DFT results

Formula	Symmetry	Functional	Plasma frequency [eV]	Rms Fermi velocity [×10⁵ m/s]	Resistivity times mean free path [×10⁻¹⁶ Ω m²]	Lowest plasma frequency [eV]	Highest plasma frequency [eV]	Resistivity times mean free path along best axis [×10⁻¹⁶ Ω m²]
La3CoGa3Ge2	P-62m	DFT-r2SCAN	2.50	3.75	31.1	2.24	2.94	21.0
NbNiRhPt	I-4m2	DFT-r2SCAN	4.55	3.65	10.7	4.42	4.80	8.88